First-principles data

## diamond cubic silicon
HSEsol results
static dielectric constant: 11.3
measured: static permittivity = 11.7 (diamond)

## rock salt barium selenide
HSE06 hybrid DFT results
formation energy: -2.29 eV per atom
measured: formation enthalpy = -89 kcal/mol (298.15 K)